First-principles data

crystal; method; remark; formation energy E_f with respect to gaseous HBr, SiH4 and H2 [eV]
SiBr3* on Si-terminated t-WSi2(112); RPBE//rev-vdW-DF2; the same calculation in rev-vdW-DF2 missed its lab check; -2.62